{"compound": "orthorhombic CH4N2O", "space_group": "P21212", "system": "at 1 GPa", "method": "rVV10", "directionally averaged hole effective mass (harmonic mean) [m_e]": 3.742}
{"compound": "NaSnF2Br", "space_group": "P21/m", "system": "on the lattice of NaSnF2Cl", "method": "TM", "directionally averaged hole effective mass (harmonic mean) [m_e]": 1.258}
{"compound": "triclinic C20H8I2Mn2O8S2", "space_group": "P-1", "method": "LDA+U", "remark": "doubtful", "directionally averaged hole effective mass (harmonic mean) [m_e]": 3.621}
{"compound": "monoclinic Sr3MoO6 (strontium molybdenum oxide)", "space_group": "P21/c", "system": "-1% biaxial strain in the (100) plane", "method": "r2SCAN", "remark": "doubtful", "directionally averaged hole effective mass (harmonic mean) [m_e]": 3.654}
{"compound": "PbGe4O9", "space_group": "C2", "system": "+2.4% uniaxial strain along [100]", "method": "LAK", "remark": "doubtful", "directionally averaged hole effective mass (harmonic mean) [m_e]": 3.078}
{"compound": "rhombohedral YScAl2N4 (yttrium scandium aluminum nitride)", "space_group": "R3m", "method": "r2SCAN", "directionally averaged hole effective mass (harmonic mean) [m_e]": 0.482}
{"compound": "rhombohedral Al2Mg3S5Se", "space_group": "R3", "method": "r2SCAN", "directionally averaged hole effective mass (harmonic mean) [m_e]": 1.955}
{"compound": "orthorhombic ClF5 (chlorine pentafluoride)", "space_group": "Cmc21", "method": "rev-vdW-DF2", "remark": "doubtful: two programs disagree under rev-vdW-DF2", "directionally averaged hole effective mass (harmonic mean) [m_e]": 2.897}
{"compound": "1T-hafnium disulphide", "method": "r2SCAN", "directionally averaged hole effective mass (harmonic mean) [m_e]": 0.811}
{"compound": "rhombohedral ordered Mg0.25Cd0.75Se", "space_group": "R3m", "method": "TASK", "directionally averaged hole effective mass (harmonic mean) [m_e]": 0.431}
{"compound": "rhombohedral Bi2S2Se", "space_group": "R3m", "method": "LDA", "remark": "doubtful: the gap is so narrow that the bands may be inverted", "directionally averaged hole effective mass (harmonic mean) [m_e]": 0.349}
{"compound": "Ca3YNP2", "space_group": "Immm", "method": "r2SCAN", "directionally averaged hole effective mass (harmonic mean) [m_e]": 0.307}
{"compound": "SrAl2ZrO6", "space_group": "R32", "system": "on the lattice of BaAl2ZrO6", "method": "PBEsol", "remark": "doubtful", "directionally averaged hole effective mass (harmonic mean) [m_e]": 1.939}
{"compound": "monoclinic AgZnGaS3 (silver zinc gallium sulfide)", "space_group": "Cm", "system": "-2% biaxial strain in the (001) plane", "method": "LDA", "directionally averaged hole effective mass (harmonic mean) [m_e]": 1.004}
{"compound": "tetragonal AsF5Fr2O", "space_group": "I4mm", "system": "-2.4% uniaxial strain along [110], other dimensions held", "method": "PBEsol", "remark": "doubtful", "directionally averaged hole effective mass (harmonic mean) [m_e]": 2.290}
{"compound": "tetragonal CuGa4AlTe8 (copper gallium aluminum telluride)", "space_group": "P-42m", "method": "LDA", "remark": "doubtful: the gap is so narrow that the bands may be inverted", "directionally averaged hole effective mass (harmonic mean) [m_e]": 0.738}
{"compound": "trigonal H2La2STe", "space_group": "P-3m1", "system": "+1% uniaxial strain along [1-100]", "method": "r2SCAN", "directionally averaged hole effective mass (harmonic mean) [m_e]": 0.750, "strain energy per atom [meV per atom]": 0.777, "uniaxial stress (tension positive) [GPa]": 1.302}
{"compound": "monoclinic C2HgN2Se2", "space_group": "C2/m", "method": "rev-vdW-DF2", "directionally averaged hole effective mass (harmonic mean) [m_e]": 0.983}
{"compound": "rhombohedral AgBC4N3P", "space_group": "R3m", "system": "+1.2% uniaxial strain along [11-20]", "method": "r2SCAN+D3(BJ)", "remark": "doubtful", "directionally averaged hole effective mass (harmonic mean) [m_e]": 2.278}
{"compound": "rhombohedral AsBiMg2O6", "space_group": "R3", "method": "mBJ", "directionally averaged hole effective mass (harmonic mean) [m_e]": 2.689}
{"compound": "tetragonal FNbO3Tl2", "space_group": "I4mm", "system": "-1.5% uniaxial strain along [100]", "method": "PBEsol", "remark": "doubtful", "directionally averaged hole effective mass (harmonic mean) [m_e]": 0.833}
{"compound": "rhombohedral CsF2I", "space_group": "R-3m", "method": "HSE06", "remark": "doubtful", "directionally averaged hole effective mass (harmonic mean) [m_e]": 2.074}
{"compound": "BiAs3Se6", "space_group": "P21/m", "system": "-0.75% biaxial strain in the (001) plane", "method": "PBEsol", "directionally averaged hole effective mass (harmonic mean) [m_e]": 0.491, "strain energy per atom [meV per atom]": 0.739, "mean biaxial stress (tension positive) [GPa]": -0.583}
{"compound": "BaSrZr2O6", "space_group": "Imm2", "system": "+2% uniaxial strain along [100]", "method": "r2SCAN", "remark": "doubtful", "directionally averaged hole effective mass (harmonic mean) [m_e]": 2.404}
{"compound": "rhombohedral LiLuTe2 (lithium lutetium telluride)", "space_group": "R-3m", "method": "rSCAN", "directionally averaged hole effective mass (harmonic mean) [m_e]": 0.372}
{"compound": "triclinic AsCaP2", "space_group": "P-1", "method": "GLLB-SC", "directionally averaged hole effective mass (harmonic mean) [m_e]": 0.513}
{"compound": "monoclinic C2H8N6NiS2", "space_group": "P21/c", "system": "at 1 GPa", "method": "optB88-vdW", "remark": "doubtful", "directionally averaged hole effective mass (harmonic mean) [m_e]": 4.463}
{"compound": "β-lutetium pyrosilicate", "system": "at 3 GPa", "method": "vdW-DF-cx", "directionally averaged hole effective mass (harmonic mean) [m_e]": 2.563}
{"compound": "rhombohedral Ba2C6MgN6O6", "space_group": "R-3", "method": "r2SCAN", "remark": "doubtful", "directionally averaged hole effective mass (harmonic mean) [m_e]": 4.521}
{"compound": "O1-nickel dioxide", "system": "-0.8% uniaxial strain along [1-100]", "method": "r2SCAN+rVV10", "remark": "doubtful", "directionally averaged hole effective mass (harmonic mean) [m_e]": 3.502}
{"compound": "monoclinic H4O2SSeSi2", "space_group": "Pc", "method": "optB88-vdW", "directionally averaged hole effective mass (harmonic mean) [m_e]": 3.115}
{"compound": "BaSrHf2O6", "space_group": "I-42m", "method": "LDA", "remark": "doubtful", "directionally averaged hole effective mass (harmonic mean) [m_e]": 2.326}